According to rev-vdW-DF2, NH adsorbed on Ru(0001) (surface cell area 1.02 nm²) has a mean formation energy per adsorbate at 13.8 per nm², against NH$_{3}$(g) and H$_{2}$(g) of -0.11 eV and a mean formation energy per adsorbate at 15.7 per nm², against NH$_{3}$(g) and H$_{2}$(g) of 0.09 eV. According to PBE0-D3(BJ), gaseous SiH has an electric dipole moment of 0.12 D, a highest occupied molecular orbital eigenvalue, ε$_{HOMO}$ of -5.53 eV, a calculated E$_{LUMO}$ − E$_{HOMO}$ of 2.25 eV, a zero-point vibrational energy of 12.1 kJ mol⁻¹, a S° at T = 298 K of 198 J/(mol K) and an ω of the strongest IR band (harmonic) of 2020 cm⁻¹. At the r2SCAN+rVV10 level, a van der Waals stack of two oppositely oriented SnS$_{2}$ monolayers in the AbC AcB arrangement (2 GPa out-of-plane compression, bottom-to-top site notation, anions capitalized) (remark: not checked against measurements) shows a calculated band gap E$_{g}$ of 1.78 eV. According to a collision-limit estimate on ωB97M(2)//PBE0-D3(BJ), the gas-phase reaction SnH3(SiH3) → SnH3 + SiH3 (remark: not checked against measurements) has a log10 of an upper bound on the high-pressure rate constant in s⁻¹ at 200 °C of -13.2, a log10 of an upper bound on the high-pressure rate constant in s⁻¹ at 300 °C of -7.9 and a log10 of an upper bound on the high-pressure rate constant in s⁻¹ at 400 °C of -4.1. At the transition-state theory on optB88-vdW//r2SCAN+rVV10 level, the reaction MoO2Cl2 → MoO2Cl* + Cl* at a full inhibitor layer of chlorotrimethylsilane (bound by SiMe3Cl → SiC3H9* + Cl*; 2.0 per nm²), less one molecule per cell, on bare Mo(110) (1.54 nm² cell, gas at 10 Pa) (remark: not checked against measurements; an upper limit; with estimated vibrations) shows a log10 of the fraction of impinging molecules that react at 400 °C of 0.0. According to LC-ωPBE-D3(BJ)/SMD//B3LYP-D4 with no outer waters, the aqueous conversion of [Ti(C2O4)(OH)2(H2O)2] (distorted octahedral, singlet, ligand bound by 2 carboxyl O) to [TiO(C2O4)(H2O)4] (pentagonal bipyramidal, singlet, ligand bound by 2 carboxyl O) (balanced by liquid water; ligand, in any protonation state: oxalate) (remark: not checked against measurements) has a standard free energy change ΔG° at 25 °C of 25.9 kJ mol⁻¹. At the ωB97M(2)//PBE0-D3(BJ) level, the gas-phase reaction BiH2(NEt2) → BiH2 + NEt2 (remark: not checked against measurements) shows a DH_298 (bond dissociation enthalpy) of 165.4 kJ mol⁻¹. At the r2SCAN+rVV10 level, a free-standing (-111) film of 4 cation layers cut from monoclinic (P21/c) Hf0.5Zr0.5O2 (Hf and Zr in alternate planes, bare) (remark: not checked against measurements) shows an average bond length of 2-fold coordinated surface O of 1.98 Å, a ⟨q$_{Bader}$⟩ of surface O_2c of -1.21 e, an average bond length of 3-fold coordinated surface O of 2.14 Å, a ⟨q$_{Bader}$⟩ of surface O_3c of -1.33 e, an average bond length of 4-fold coordinated surface O of 2.19 Å and a ⟨q$_{Bader}$⟩ of surface O_4c of -1.36 e. At the LAK on r2SCAN geometries level, a Ga atom (bonded to 4 O at 1.81 to 1.85 Å) in non-crystalline In-Ga oxide of metal composition In:Ga = 1:1 (non-defective cell, melt-quench realization 3) (remark: such values missed their lab check; a learned potential made the glass; the sign means little, as η is near 1) shows a ⁷¹Ga QCC (C_Q) of -5.7 MHz. According to r2SCAN-D4/SMD//B3LYP-D4 with no outer waters, the aqueous conversion of [Ta(C2H3O2)(OH)5]⁻ (octahedral, singlet, ligand bound by 1 carboxyl O) to [TaO(C2H3O2)(OH)3]⁻ (octahedral, singlet, ligand bound by 2 carboxyl O) (balanced by liquid water; ligand, in any protonation state: acetate) (remark: not checked against measurements) has a standard free energy change ΔG° at 25 °C of -1.2 kJ mol⁻¹. According to DD-RSH-CAM, a Ni substitutional on Sn (NiSn) in rutile SnO$_{2}$ (remark: this method missed its lab check on levels) has an emission FWHM at 300 K for hole capture in charge state -2 of 0.63 eV. At the DD-PBE0 level, a single F-for-O substitution in an amorphous oxide with cation composition In:Ga:Zn = 1:1:2 (nearest neighbors of the original O atom: Ga (1.90 Å), Zn (2.08 Å), In (2.09 Å), Zn (2.25 Å), E$_{F}$ = E$_{C}$, vs. ½F$_{2}$ and ½O$_{2}$) (remark: a learned potential made the glass; not checked against measurements; one site in one model; the ion has left its site, so it's more like an interstitial near a neutral vacancy; includes a lasting rearrangement of the glass) shows an E$_{f}$ (q = -1) of -0.44 eV. At the ωB97M-V//ωB97X-D3(BJ) level, gaseous B(NMe2) (name: (dimethylamido)boron) shows a B 2s weight in the hole orbital created by vertical ionization of 56 %, a B 2p weight in the hole orbital created by vertical ionization of 31 % and a r$_{rms}$ (ionized orbital, vertical ionization) of 1.3 Å. According to DFT-HSE06, an Al–vacancy defect pair (AlSi–VO) in alpha-quartz SiO$_{2}$ (P3$_{2}$21) (charge 0, spin 1/2, about C1 symmetry, nucleus: O with 1 Si at 1.59 Å and 1 Al at 1.67 Å, 3.9 Å from the atom with the most spin) (remark: this charge is never the stable one) has a ¹⁷O isotropic hyperfine coupling constant of -12.9 MHz, a uniaxial hyperfine constant b of the oxygen-17 nucleus (A∥ = a + 2b) of -3.34 MHz, an electric quadrupole interaction constant eQV_zz/h of O-17 of -4.09 MHz, an EFG asymmetry parameter η of 0.35, a Voronoi spin population of the atom of 0.023 electrons and a s-orbital spin population in the atom's PAW sphere of 0.002 electrons. At the PBEsol + transition-state theory with r2SCAN vibrations level, CaSi$_{2}$ (R$\bar{3}$m) (0.2 at.% Si-rich) (remark: the same calculation in r2SCAN missed its lab check on diffusion in compounds; a lower path may exist) shows an Arrhenius activation energy of the basal-plane mass-transport diffusion coefficient of complete formula units (not a tracer coefficient) at 300 °C of 1.36 eV, a log10 of the mass-transport (not tracer) diffusion coefficient of whole formula units in cm²/s at 100 °C in the basal plane of -19.6, a log10 of the mass-transport (not tracer) diffusion coefficient of whole formula units in cm²/s at 300 °C in the basal plane of -12.9 and a log10 of the mass-transport (not tracer) diffusion coefficient of whole formula units in cm²/s at 400 °C in the basal plane of -11.3. According to optB88-vdW//r2SCAN+rVV10, butanethiol adsorbed on ZnO(0001) (wurtzite, hydroxylated, bridging OH 5.6/nm²) (1.08 nm² supercell) (remark: not checked against measurements; includes a rearrangement of the surface; the polar slab has an unscreened field) has a molecular adsorption energy (negative if bound) of -0.86 eV. At the transition-state theory on optB88-vdW//r2SCAN+rVV10 level, tetrakis(dimethylamido)hafnium adsorbed on a full inhibitor layer of (dimethylamino)trimethylsilane (bound by SiMe3(NMe2) + H* → SiC3H9* + C2H7N; 2.5 per nm²) on disordered RuO$_{2}$/Ru(0001) with 3.8 OH nm⁻², a stand-in for ruthenium's native oxide (1.57 nm² supercell) (remark: not checked against measurements; its electronic state is in doubt; one patch of a glass that a learned potential made; with estimated vibrations) shows a log10 k$_{des}$ (k$_{des}$ in s⁻¹) for desorption of the intact molecule at 150 °C of 9.5, a log10 k$_{des}$ (k$_{des}$ in s⁻¹) for desorption of the intact molecule at 250 °C of 11.3 and a log10 k$_{des}$ (k$_{des}$ in s⁻¹) for desorption of the intact molecule at 350 °C of 12.6. According to HSE06 + one-dimensional multiphonon theory, Mo at an interstitial site (Mo$_{\mathrm{i}}$) in monoclinic HfO$_{2}$ (P2$_{1}$/c) (total magnetic moment 1 μB for q = +1 and 0 μB for q = 0) (remark: the spin is unsure; other routes probably dominate; such values missed their lab check badly, and real capture can be far faster) has an electron capture cross section by direct multiphonon emission at 300 K for the defect in charge state +1 of 1.9e-15 cm², an electron capture cross section by direct multiphonon emission at 150 K for the defect in charge state +1 of 2.3e-15 cm², an electron capture cross section by direct multiphonon emission at 450 K for the defect in charge state +1 of 2e-15 cm², a C$_{n}$ (300 K, direct multiphonon capture, defect charge q = +1 before capture) of 1.8e-08 cm³/s and an E$_{a}$ of the electron capture cross section around 300 K, defect initially in charge state +1 of 0.00 eV. According to HSE06 on r2SCAN geometries, an O atom (bonded to 2 Ga and 1 Zn; 3.06 Å from the defect) at an O vacancy holding one H (charge -1; as H on metal; the missing O was bonded to 1 In, 2 Ga and 1 Zn; nearest metals Zn at 1.5 Å, Ga at 1.8 Å, Ga at 2.1 Å, Zn at 2.6 Å and In at 3.6 Å) in amorphous indium gallium zinc oxide with an atomic ratio of In:Ga:Zn = 2:3:1 (remark: such values missed their lab check; a learned potential made the glass; metals trap two of the electrons, and in HSE06 such forms are almost never as stable as charge +1) has a ¹⁷O quadrupolar coupling constant C_Q of 5.33 MHz. At the DFT-PBEsol level, silicon at the coincidence-lattice interface of molybdenum (110) with the oxygen-terminated (0001) face of α-quartz SiO$_{2}$ (interfacial solute density of one atom per 1.19 nm², 17:6 surface cells in coincidence at 4.7°, SiO$_{2}$ side strained by -0.9% and -4.3%) (remark: not checked against measurements; an idealized interface, with no sites tried inside the SiO2; the partner has distorted) shows a solute binding energy at the most stable site relative to a substitutional site in bulk Mo, negative if bound of -0.65 eV. According to DFT-r2SCAN, a substitutional Mg dopant (MgSi) in diamond cubic Si (in the q = -2 charge state) has a Mg–Si distance to the 4 nearest Si neighbors of 2.50 Å and a stretching force constant between magnesium and each of its 4 nearest silicon atoms of 6.1 eV/Å². According to scalar-relativistic r2SCAN, the N + Cl system (two neutral atoms in free space) (spin-polarized (unrestricted), lowest state found) has a spin-squared expectation value ⟨S²⟩ at 0.8 Å of 2.00, a spin-squared expectation value ⟨S²⟩ at 0.9 Å of 2.01, a spin-squared expectation value ⟨S²⟩ at 1 Å of 2.01, a spin-squared expectation value ⟨S²⟩ at 1.1 Å of 2.01, a spin-squared expectation value ⟨S²⟩ at 1.2 Å of 2.01 and a spin-squared expectation value ⟨S²⟩ at 1.3 Å of 2.01. According to HSE06 on r2SCAN geometries, an O atom (bonded to 2 Ga and 1 Zn; 3.38 Å from the defect) at interstitial H (charge +1; as a hydroxyl; nearest metals Ga at 2.4 Å, Ga at 2.5 Å, Ga at 2.5 Å, Zn at 2.6 Å and Zn at 2.7 Å) in non-crystalline Ga-Zn oxide of metal composition Ga:Zn = 1:1 (remark: such values missed their lab check; a learned potential made the glass) has a ¹⁷O quadrupolar coupling constant C_Q of -5.26 MHz. According to rev-vdW-DF2, the TaBr$_{5}$* + Si* -> TaBr$_{4}$* + SiBr* step on the Si-terminated TaSi$_{2}$(10$\bar{1}$2) slab (remark: this method missed its lab check; the barrier may be far too high, as the path may not begin at the reactant's lowest pose) has an E$_{a}$ relative to separately adsorbed reactants of 1.11 eV. At the ωB97M-V/SMD//B3LYP-D4 with no outer waters level, the [WO$_{2}$(O$_{2}$)(OH)]⁻ anion in water (roughly trigonal bipyramidal, singlet, ligand bound by 2 O; ligand, in any protonation state: peroxide) shows a highest occupied MO energy of -9.678 eV, an energy of the lowest unoccupied molecular orbital (which may be diffuse) of 0.977 eV, a Gibbs energy of solvation in a continuum solvent of -268.4 kJ mol⁻¹ and a dipole moment (origin at the center of mass) of 3.67 D. At the r2SCAN ΔSCF on HSE06 geometries level, an O atom (bonded to 1 Si at 1.57 Å and 1 Hf at 1.94 Å with an angle of 162°; 2.8 Å from the defect's centre; 0.7 Å into the amorphous SiO2 from the interface) at an O vacancy (charge 0; 1.8 Å into the monoclinic HfO2 from the interface) in a stack of monoclinic HfO$_{2}$(001)/amorphous SiO$_{2}$ stack (remark: atoms' shifts narrowly missed their lab check; one small model of the interface; includes this model's interface dipole) shows a ΔBE of O 1s (reference: mean line inside monoclinic HfO$_{2}$, defect absent) of -0.13 eV. At the rev-vdW-DF2//r2SCAN+rVV10 level, the ligand transfer O* + SO2Cl2 → O-SO2Cl* + Cl*, which hands Cl to a top Al atom (originally bonded to 3 O) on clean (0001)-oriented α-Al$_{2}$O$_{3}$ slab (1.37 nm² surface cell) (remark: not checked against measurements) shows an adsorption energy E$_{ads}$ prior to reaction, with negative values for exothermic adsorption of -0.96 eV and a reaction energy referenced to the separated reactants of -2.44 eV. According to PW6B95-D3(BJ)//ωB97X-D3(BJ), the product complex of the gas-phase ligand exchange Pt(acac)2 + BH3 → PtH(acac) + BH2OC(CH3)(CHC(CH3)(O)) (singlet; acac: acetylacetonate) (remark: not checked against measurements; a run didn't converge) has a relative enthalpy ΔH at 298 K (isolated reactants taken as zero) of -159.2 kJ mol⁻¹. According to optB88-vdW//r2SCAN+rVV10, tetrakis(dimethylamido)hafnium adsorbed on a full inhibitor layer of 1,2,4-triazole (bound by triazole → C2H2N3* + ½ H2; 5.4 per nm²), less one molecule per cell, on clean Cu(111) surface (1.48 nm² supercell) (remark: not checked against measurements; a better pose may have been missed; the inhibitors move aside, over an unknown barrier) has a molecular adsorption energy (negative if bound) of -1.66 eV. According to rev-vdW-DF2, the reaction RhCl(CO)2* + AlH2* → Rh(CO)2* + AlH2Cl* on Rh(111) (remark: this method puts whole depositions too far uphill; a bond is so stretched that an adsorbate may be little more than its pieces) has a reaction energy with each species adsorbed separately of -0.85 eV. At the HSE06 ΔSCF on r2SCAN+rVV10 geometries level, a C atom (bonded to 3 C and Ru; one of 2 alike) of intact adsorbed Ru(EtCp)2 on pristine monoclinic ZrO$_{2}$($\bar{1}$11) (adsorbed at a surface density of 0.75 × 10¹⁴ per cm²) (remark: not checked against measurements) shows a core-level C 1s binding-energy shift (relative to C bonded to 3 C and Ru in gaseous Ru(EtCp)2) of 0.15 eV. According to B2GP-PLYP-D3(BJ)//ωB97X-D3(BJ), gaseous SnMe(OH)2 (name: dihydroxo(methyl)tin) (remark: not checked against measurements) has a VIE of 8.12 eV, an adiabatic ionization energy of 7.19 eV, a VEA of 1.66 eV, an electron affinity E(optimized neutral) − E(optimized anion) of 2.29 eV and a vertical detachment energy (VDE) of the anion of 2.75 eV.